Simulation summary

B2NP (space group Amm2, No. 38), under 3 GPa pressure / r2SCAN+D3(BJ) (remark: doubtful) / hole mass (harmonic mean over directions): 0.447 m_e
CdZn2S2Se (space group P3m1, No. 156), -1.2% (0001) biaxial strain / PBEsol / hole mass (harmonic mean over directions): 0.293 m_e / energy relative to the unstrained cell: 2.661 meV/atom / mean in-plane stress, positive in tension: -1.450 GPa
MgGeN2 (space group P3m1, No. 156) / r2SCAN (remark: doubtful) / hole mass (harmonic mean over directions): 0.633 m_e
InGaS2 (space group P-6m2, No. 187) / optB88-vdW / hole mass (harmonic mean over directions): 0.279 m_e / shear modulus (Hill average): 19.97 GPa / Young's modulus (Hill average): 50.25 GPa / elastic constant C11: 84.15 GPa / elastic constant C12: 27.59 GPa
corundum-type In2O3 (space group R-3c), -2.4% biaxial strain in the (0001) plane, other dimensions held / PBEsol (remark: doubtful) / hole mass (harmonic mean over directions): 1.247 m_e
Si2As3PO14 (space group P1, No. 1) / PBEsol / hole mass (harmonic mean over directions): 2.356 m_e
Ga2Al2AsSb3 (space group R3m) / LDA / hole mass (harmonic mean over directions): 0.106 m_e / shear modulus (Hill average): 35.45 GPa / Young's modulus (Hill average): 88.80 GPa / elastic constant C11: 113.1 GPa / elastic constant C12: 36.18 GPa
cubic perovskite AlLaO3, +3% strain applied along the [110] axis / r2SCAN+D3(BJ)-ATM+SOC / hole mass (harmonic mean over directions): 0.944 m_e / energy relative to the unstrained cell: 10.57 meV/atom / uniaxial stress, positive in tension: 10.26 GPa
SnSi4C5 (space group R3m, No. 160) / GFN1-xTB (tight binding) / hole mass (harmonic mean over directions): 1.155 m_e
SnSi3O8 (space group C2/m, No. 12) / PBE / hole mass (harmonic mean over directions): 1.384 m_e
NaGe3P3 (space group Pmc21) / PBE (remark: doubtful) / hole mass (harmonic mean over directions): 0.628 m_e
SiGe (space group Imm2, No. 44) / PBEsol / hole mass (harmonic mean over directions): 0.149 m_e
Pb2CdI6 (space group P3m1, No. 156) / GLLB-SC / hole mass (harmonic mean over directions): 0.849 m_e
cubic BaTiO3 (space group Pm-3m, No. 221) / WC (remark: doubtful) / hole mass (harmonic mean over directions): 1.182 m_e
tetragonal zircon BiVO4 (space group I4_1/amd, No. 141) / WC / hole mass (harmonic mean over directions): 0.858 m_e
TiSiC2 (space group R3m, No. 160) / AM05 / hole mass (harmonic mean over directions): 1.363 m_e